| compound | symmetry | functional | result | measured |
|---|---|---|---|---|
| Sr2ZnSb2 | Pmma | r2SCAN+rVV10 | density 5.09 g/cm³; energy above competing phases 40 meV/atom; cohesive energy 3.21 eV/atom; states at Fermi level 0.10 per eV per atom | - |
| PdPtF6 | R-3 | DFT-PBE | density 6.09 g/cm³; energy above competing phases -68 meV/atom; cohesive energy 3.31 eV/atom | - |
| NaLi2B2O4F | C2/c | DFT-r2SCAN | density 2.45 g/cm³; cohesive energy 5.48 eV/atom | - |
| CoCN2 | P63/mmc | r2SCAN+rVV10 | density 4.09 g/cm³; energy above competing phases 91 meV/atom; cohesive energy 5.51 eV/atom | - |
| BeIn2Te4 | I-4 | DFT-r2SCAN | density 5.49 g/cm³; energy above competing phases -6 meV/atom; cohesive energy 2.98 eV/atom | - |
| La2C2Te | C2/m | DFT-r2SCAN | density 6.00 g/cm³; cohesive energy 6.07 eV/atom; states at Fermi level 0.391 per eV per atom | - |
| Sr2Au5Cd12 | R-3m | DFT-r2SCAN | density 9.91 g/cm³; energy above competing phases 40 meV/atom; cohesive energy 2.05 eV/atom; states at Fermi level 0.32 per eV per atom | - |
| Ba2(ClO4)Cl3 | Pmn2_1 | DFT-r2SCAN | density 3.60 g/cm³; energy above competing phases 37 meV/atom; cohesive energy 3.81 eV/atom | - |
| KOsO2(OH)2 | C2221 | DFT-r2SCAN | density 5.87 g/cm³; energy above competing phases 47 meV/atom; cohesive energy 4.39 eV/atom | - |
| Ca3Pa2Si10 | R-3m | DFT-r2SCAN | density 4.43 g/cm³; energy above competing phases 75 meV/atom; cohesive energy 4.77 eV/atom; states at Fermi level 0.59 per eV per atom | - |
| Rb3MnBr5 | Cmcm | r2SCAN+rVV10 | density 4.02 g/cm³; energy above competing phases 66 meV/atom; cohesive energy 3.17 eV/atom | - |
| V2C | P-3m1 | r2SCAN+rVV10 | density 5.90 g/cm³; energy above competing phases 11 meV/atom; cohesive energy 6.44 eV/atom; states at Fermi level 0.35 per eV per atom | density = 5.75 g/cm³ (Mo2C type, x-ray) |
| NbSn12 | Cmmm | DFT-r2SCAN | density 7.03 g/cm³; energy above competing phases 122 meV/atom; cohesive energy 3.41 eV/atom; states at Fermi level 0.50 per eV per atom | - |
| LuCuS2 | P3m1 | DFT-r2SCAN | density 6.48 g/cm³; energy above competing phases -19 meV/atom; cohesive energy 5.09 eV/atom | - |
| CuTeCl6 | C2 | DFT-r2SCAN | density 2.99 g/cm³; energy above competing phases 45 meV/atom; cohesive energy 2.44 eV/atom | - |
| LuRu2P2 | I4/mmm | DFT-r2SCAN | density 9.64 g/cm³; energy above competing phases -11 meV/atom; cohesive energy 5.82 eV/atom; states at Fermi level 0.35 per eV per atom | - |
| BaCe2ZnS5 | I4/mcm | DFT-r2SCAN | density 4.98 g/cm³; energy above competing phases 3 meV/atom; cohesive energy 5.04 eV/atom | - |
| RbCuCl2 | Pa-3 | DFT-r2SCAN | density 2.79 g/cm³; cohesive energy 3.20 eV/atom | - |
| MnFe3VO8 | Cm | DFT-r2SCAN | density 4.63 g/cm³; energy above competing phases 137 meV/atom; cohesive energy 5.29 eV/atom | - |
| Pt(BF4)F | P4/n | DFT-r2SCAN | density 5.53 g/cm³; energy above competing phases 143 meV/atom; cohesive energy 4.41 eV/atom | - |
| La2ZrO5 | P2_1/m | DFT-PBE | density 5.61 g/cm³; energy above competing phases 15 meV/atom; cohesive energy 7.24 eV/atom | - |
| Nb5Pd4As4 | I4/m | DFT-r2SCAN | density 9.39 g/cm³; energy above competing phases 77 meV/atom; cohesive energy 5.19 eV/atom; states at Fermi level 0.41 per eV per atom | - |
| LiCoPdF6 | P4_2nm | DFT-r2SCAN | density 4.57 g/cm³; cohesive energy 3.89 eV/atom | - |
| TlBOF2 | Pnma | DFT-PBE | density 5.72 g/cm³; energy above competing phases 23 meV/atom; cohesive energy 5.05 eV/atom | - |